DFT results

niobium tin sulfide (NbSnS4) (C2/m) (ε_biax = +2.4% in the (100) plane) was studied in PBE+D3(BJ), where its lattice constant a equals 12.73 Å, its lattice constant b equals 3.597 Å, its lattice constant c equals 6.600 Å, its density equals 4.363 g/cm³, its mean distance to the nearest neighbour equals 2.501 Å and its shortest distance from S to its first shell of neighbours equals 2.464 Å. magnesium zinc oxide (MgZnO2) (Pmn21) was studied in DFT (PBE), where its lattice constant a equals 3.301 Å, its lattice constant b equals 5.674 Å, its lattice constant c equals 5.244 Å, its density equals 4.115 g/cm³ and its mean distance to the nearest neighbour equals 1.990 Å. Within DFT (PBE), AlB7N8 (Cm) (ε_biax = +3% in the (001) plane) is found to have a lattice constant a of 11.88 Å, a lattice constant b of 2.707 Å, a lattice constant c of 8.802 Å, a density of 3.263 g/cm³, a mean distance to the nearest neighbour of 1.587 Å and a shortest distance from Al to its first shell of neighbours of 1.802 Å. zirconium niobium fluoride (ZrNbF6) (Fm-3m) (ε_biax = +1% in the (111) plane) was studied in DFT (PBE), where its lattice constant a equals 8.364 Å, its density equals 3.386 g/cm³, its mean distance to the nearest neighbour equals 2.085 Å, its shortest distance from Zr to its first shell of neighbours equals 2.084 Å, its longest distance from Zr to its first shell of neighbours equals 2.084 Å and its strain normal to the (111) plane equals -1.868 %. vanadium tungsten nitride (VWN2) (Pmn21) (ε_biax = +3% in the (001) plane) was studied in r2SCAN meta-GGA, where its lattice constant a equals 3.155 Å, its lattice constant b equals 5.491 Å, its lattice constant c equals 5.372 Å, its density equals 9.378 g/cm³, its mean distance to the nearest neighbour equals 1.939 Å and its shortest distance from V to its first shell of neighbours equals 1.912 Å. Within DFT (PBEsol), HfZrTi2O8 (C222) (-1.6% uniaxial strain along [001]) is found to have a lattice constant a of 5.534 Å, a lattice constant b of 10.14 Å, a lattice constant c of 5.404 Å, a density of 5.404 g/cm³, a mean distance to the nearest neighbour of 1.978 Å and a shortest distance from Zr to its first shell of neighbours of 2.022 Å. sodium lithium tantalum sulfide (NaLiTa2S6) (R32) (at 5 GPa) was studied in DFT (PBEsol), where its lattice constant a equals 6.417 Å, its lattice constant c equals 15.74 Å, its density equals 5.183 g/cm³, its mean distance to the nearest neighbour equals 2.387 Å, its shortest distance from Ta to its first shell of neighbours equals 2.364 Å and its longest distance from Ta to its first shell of neighbours equals 2.410 Å. Within DFT (PBE), indium gallium aluminum oxide (In2GaAlO6) (P-6m2) (ε_biax = -3% in the (0001) plane) is found to have a lattice constant a of 3.229 Å, a lattice constant c of 12.44 Å, a density of 6.243 g/cm³, a mean distance to the nearest neighbour of 1.971 Å, a shortest distance from O to its first shell of neighbours of 1.864 Å and a longest distance from O to its first shell of neighbours of 2.184 Å.